First-principles data

Compound, System, Theory, Remark, Result
N on O's site near the interface of amorphous Al2O3 on amorphous InGaZnO4, 0.2 Å into the amorphous InGaZnO4 from interface 1, TASK, one site in one model; a metastable level in HSE06; includes a wider rearrangement of the stack; the same calculation in HSE06 missed its lab check, thermodynamic transition level ε(+3/+2) relative to the valence band maximum of amorphous InGaZnO4 1.15 eV; thermodynamic transition level ε(+2/+1) relative to the valence band maximum of amorphous InGaZnO4 1.31 eV
O vacancy with added H near the amorphous SiO2/amorphous InGaZnO4 interface (model 2), at a depth of 1.7 Å in amorphous SiO2 from interface 1, HSE06, one site in one model; a metastable level; the passivant doesn't stay bonded at the defect; a nearby site is lower; a lower state of another sort isn't counted; includes a wider rearrangement of the stack; this method missed its lab check, thermodynamic transition level ε(+2/+1) relative to the valence band maximum of amorphous InGaZnO4 2.27 eV